trigonal ordered MoSe1.5Te0.5 in P3m1, trigonal, biaxial ε∥ = -2.4%, (0001) plane; PBE+D3(BJ); lattice constant a: 3.251 Å; lattice constant c: 13.10 Å; density: 7.705 g/cm³; mean distance to the nearest neighbour: 2.548 Å; shortest distance from Te to its first shell of neighbours: 2.696 Å; longest distance from Te to its first shell of neighbours: 2.696 Å
monoclinic ordered Sc0.25Al0.75N in Cm, monoclinic; r²SCAN; lattice constant a: 20.94 Å; lattice constant b: 3.203 Å; lattice constant c: 5.608 Å; density: 3.331 g/cm³; mean distance to the nearest neighbour: 1.906 Å; β of the conventional cell: 105.3 °
MoReSe4, 2D form, -1.6% in-plane uniaxial strain perpendicular to the shortest lattice vector; PBE; lattice constant a: 3.255 Å; lattice constant b: 5.694 Å; mean distance to the nearest neighbour: 2.521 Å; height between the outermost atoms: 3.591 Å; shortest distance from Mo to its first shell of neighbours: 2.546 Å; longest distance from Mo to its first shell of neighbours: 2.591 Å
orthorhombic RuGe2 in Cmce, orthorhombic, biaxial ε∥ = -2%, (001) plane; r²SCAN; lattice constant a: 11.59 Å; lattice constant b: 5.610 Å; lattice constant c: 5.914 Å; density: 8.513 g/cm³; mean distance to the nearest neighbour: 2.519 Å; shortest distance from Ge to its first shell of neighbours: 2.468 Å
rhombohedral Ga2ScInO6 in R3, rhombohedral, biaxial ε∥ = -3%, (0001) plane; PBEsol; lattice constant a: 5.030 Å; lattice constant c: 14.40 Å; density: 6.238 g/cm³; mean distance to the nearest neighbour: 1.949 Å; shortest distance from Ga to its first shell of neighbours: 1.918 Å; longest distance from Ga to its first shell of neighbours: 2.037 Å
orthorhombic Sb2SSeI2 in Pmn21, orthorhombic, uniaxial [010] strain of -2.4%; PBE+D3(BJ); lattice constant a: 4.091 Å; lattice constant b: 8.345 Å; lattice constant c: 10.35 Å; density: 5.717 g/cm³; mean distance to the nearest neighbour: 2.767 Å; shortest distance from S to its first shell of neighbours: 2.510 Å
trigonal Cu2GaAlO4 in P-3m1, trigonal, biaxial ε∥ = +2%, (0001) plane; PBEsol; lattice constant a: 2.970 Å; lattice constant c: 11.28 Å; density: 5.546 g/cm³; mean distance to the nearest neighbour: 1.878 Å; shortest distance from Al to its first shell of neighbours: 1.951 Å; longest distance from Al to its first shell of neighbours: 1.951 Å
monoclinic NbW6 in C2/m, monoclinic; PBE; lattice constant a: 18.41 Å; lattice constant b: 4.522 Å; lattice constant c: 2.767 Å; density: 17.33 g/cm³; mean distance to the nearest neighbour: 2.748 Å; β of the conventional cell: 95.77 °